Simulation summary

tetragonal GdIn [P4/mmm] by DFT-r2SCAN -> logarithmic derivative of the magnetic moment with respect to volume 0.06, bulk modulus 57.1 GPa
Ca2MnNi3As4 [P-4m2] by DFT-r2SCAN -> logarithmic derivative of the magnetic moment with respect to volume 0.50, bulk modulus 96.3 GPa
tetragonal Fe8As [I4/mmm] by DFT-r2SCAN -> logarithmic derivative of the magnetic moment with respect to volume 0.56, bulk modulus 159 GPa
rhombohedral Ba2Sc2Mg15 [R-3m] by DFT-r2SCAN -> logarithmic derivative of the magnetic moment with respect to volume 0.88, bulk modulus 32.6 GPa